{"compound": "InGaZnO₄ (amorphous)", "system": "In atom (neighbours O at 2.06, 2.08, 2.15 and 2.27 Å; nearest metal Ga at 3.08 Å; 1.99 Å from the defect) with the most spin in its sphere at an O vacancy (charge +1; the missing O was bonded to 2 In, 1 Ga and 1 Zn; nearest metals In at 2.0 Å, Zn at 2.2 Å, Ga at 2.3 Å, In at 2.8 Å and Zn at 3.2 Å)", "method": "r²SCAN", "remark": "a learned potential made the glass; it may ionize in a larger cell; this form is never the stable one in HSE06", "net s spin on the atom (in its PAW sphere) [electrons]": 0.098, "net p spin on the atom (in its PAW sphere) [electrons]": 0.065, "net d spin on the atom (in its PAW sphere) [electrons]": 0.005}